First-principles data

- TS3 of Cd-S bond oxidation by aqueous Br$_{2}$ in the Cd(OH)(H$_{2}$O)$_{2}$-SH model cluster of CdS, 3 further explicit waters, etchant at 1 mol/L, multistep oxidation; at this point: Cd-Br forms: B3LYP-D4/C-PCM Cd(central)–S(leaving) bond length 2.499 Å, imaginary frequency magnitude 40 cm-1, interatomic distance r(Cd-Br) for the developing bond 3.189 Å, ∠(incoming group···central atom–leaving group) 68 degrees
- first saddle point for oxidation of the Cd-S bond of Cd(OH)(H$_{2}$O)$_{2}$-SH, a cluster model of CdS, by H$_{2}$O$_{2}$ in water, 3 further explicit waters, etchant at 1 mol/L, multistep oxidation; at this point: Cd-O forms and Cd-O breaks: B3LYP-D4/C-PCM Cd(central)–S(leaving) bond length 2.503 Å, imaginary frequency magnitude 90 cm-1, interatomic distance r(Cd-O) for the developing bond 2.784 Å, ∠(incoming group···central atom–leaving group) 172 degrees